Computed values

reaction Mo(N(CH3)2)2(NH)* → Mo(N(CH3)2)2* + NH* on Mo/N-terminated β-Mo2N(001) | optB88-vdW//rev-vdW-DF2 (remark: the same calculation in rev-vdW-DF2 missed its lab check) | activation barrier from the adsorbed reactant: 1.09 eV
PH* + * → H* + P* on Rh(211), with * a surface site | rev-vdW-DF2 (remark: this method missed its lab check) | activation barrier from the adsorbed reactant: 0.18 eV
reaction Ru(CH2CHCHCH2)(PhEt)* → Ru(PhEt)* + CH2CHCHCH2* on Ru(10-11), PhEt: ethylbenzene | r²SCAN+rVV10//rev-vdW-DF2 (remark: the same calculation in rev-vdW-DF2 missed its lab check; the barrier may be far too high, as the path may not begin at the reactant's lowest pose; the saddle is mainly another motion than the bond's breaking) | activation barrier from the adsorbed reactant: 0.59 eV | energy of the transition state relative to the gas-phase reactant: -5.10 eV
the reaction CH3F* → CH3* + F* on Al/Ni-terminated NiAl(110) | rev-vdW-DF2 (remark: this method missed its lab check) | activation barrier from the adsorbed reactant: 0.70 eV | energy of the transition state relative to the gas-phase reactant: 0.45 eV
the reaction CHCHCHC* → CHCHC* + CH* on Pt(111) | rev-vdW-DF2 (remark: this method missed its lab check) | activation barrier from the adsorbed reactant: 1.16 eV
dissociation of Ir(cyclo[C(CHCH$_3$)CHCHCHCH])* into Ir* and cyclo[C(CHCH$_3$)CHCHCHCH]* on the Al/Ir-terminated IrAl(110) surface | r²SCAN+rVV10//rev-vdW-DF2 (remark: the same calculation in rev-vdW-DF2 missed its lab check; a much lower path may exist) | activation barrier from the adsorbed reactant: 1.61 eV
splitting of adsorbed cyclo[CH(SiH$_3$)CHCHCHCH] into adsorbed Cp and adsorbed SiH$_3$ on the Co/Si-terminated (100) facet of CoSi | optB88-vdW//rev-vdW-DF2 (remark: the same calculation in rev-vdW-DF2 missed its lab check; it probably has a faster way to split) | activation barrier from the adsorbed reactant: 0.73 eV | energy of the transition state relative to the gas-phase reactant: -1.28 eV
reaction Mo((CH3)3CN)2(N(CH3)2)2* → Mo(CH3C(CH2)(CH3)N)((CH3)3CN)(N(CH3)2)2* + H* on Mo(321) | rev-vdW-DF2 (remark: this method missed its lab check) | activation barrier from the adsorbed reactant: 0.53 eV | energy of the transition state relative to the gas-phase reactant: -4.08 eV